- CH3N on Al-terminated γ-TiAl(110): rev-vdW-DF2 (remark: this method missed its lab check) formation energy relative to CH4(g), NH3(g) and H2(g) -0.09 eV
- a-InGaZnO4 (cooling rate 270 K/ps), O atom (of a hydroxyl; neighbours Ga at 2.01 Å (which has 4 O), Zn at 2.09 Å (5 O), In at 2.23 Å (5 O); H at 0.975 Å; 0.98 Å from the defect) at an O vacancy holding two H (charge +2; as one H on metal and a hydroxyl; the missing O was bonded to 2 In, 1 Ga and 1 Zn; nearest metals Ga at 1.7 Å, Zn at 2.2 Å, In at 2.3 Å, In at 2.3 Å and In at 3.7 Å): r²SCAN (remark: such values missed their lab check; a learned potential made the glass) ¹⁷O quadrupole coupling C_Q (eQV_zz/h) -5.82 MHz, EFG asymmetry parameter η 0.47
- β-Si3N4(0001) with NH2 and NH coverages of 6.0 and 6.0 nm⁻², band of the antisymmetric N-H stretch of weakly hydrogen-bonded NH2 bonded to Si (one mode per cell) at the reacting site after the step N-MoCl4* + NH3 → N-MoCl3(NH2)* + HCl (earlier: MoCl5 binds at N-H and loses Cl as HCl; one surface proton had also moved), cell covering 1.5 square nanometres: PBEsol (remark: the product may have lower forms) average bond length for the stretching mode 1.026 Å
- Si3Ge (P-4m2) doped with aluminum to 7.5×10²⁰ cm⁻³ (2.08% of the silicon sites), ordered alloy, periodic array of neutral dopants, site beside 2 Si and 2 Ge, at the undoped r2SCAN lattice, site symmetry mm2, no spin-orbit coupling: r²SCAN (remark: not checked against measurements; another form is close in energy, and other methods may prefer it) ratio of doped to pristine band group velocity at the Fermi level, with supercell folding corrected for 0.98, spectral weight of the band crossing EF after unfolding 91 %, contribution of aluminum orbitals to the band on the Fermi surface (FS) 3.0 %, fraction of the band on the replaced host atom prior to doping, at the Fermi surface 1.4 %
- MnP-type PdSi (Pnma), r2SCAN structure, axes b < a < c: PBEsol + Boltzmann transport with a constant mean free path (remark: the same calculation in r2SCAN missed its lab check) ordinary low-field Hall coefficient RH for B ∥ a at 295 K (negative for electrons) 0.506 ×10⁻¹⁰ m³/C, 295 K ordinary Hall coeff. (low field, B along b, − for electrons, + for holes) -3.58 ×10⁻¹⁰ m³/C, ordinary weak-field Hall coefficient at 295 K with the field along the c axis (negative for electron-like carriers) 0.162 ×10⁻¹⁰ m³/C, direction-averaged initial slope dρ_H/dB of the ordinary Hall resistivity at 295 K (negative if electron-like) -0.970 ×10⁻¹⁰ m³/C
- gas-phase dissociative electron attachment e⁻ + HNEt2 → CH3CH2NHCH2CH2 + H⁻, parent molecule: diethylamine: CCSD(T)//ωB97X-D3(BJ) (remark: not checked against measurements) Eth (thermochemical, 0 K) 3.59 eV
- aqueous [Cr(C3H4N2)(H2O)5]³⁺ ion, octahedral, quartet, ligand bound by 1 ring N, protonated at ring N; ligand, in any protonation state: imidazole: B3LYP-D4/C-PCM with no outer waters max. harmonic vib. freq. 3789 cm^-1
- PCl3 on α-quartz SiO2(0001) with 9.7 geminal silanols per nm², molecularly adsorbed at 0.70 per nm²: r2SCAN+rVV10 shortest nonbonded P···O distance between adsorbate P and surface O 3.02 Å, largest change in d(P–Cl) from the free to the adsorbed molecule 0.017 Å